Computed values

Ti2SiGe3 (C2)
functional: PBEsol
electronic density of states near the Fermi level (within about 0.2 eV): 0.367 states/eV per atom